Calculated properties

Within r2SCAN, FeCoP in #189 is found to have a Fe 3d partial density of states at the Fermi level per eV per Fe atom of 0.15, a Co 3d partial density of states at the Fermi level per eV per Co atom of 0.25 and a P 3p partial density of states at the Fermi level per eV per P atom of 0.032.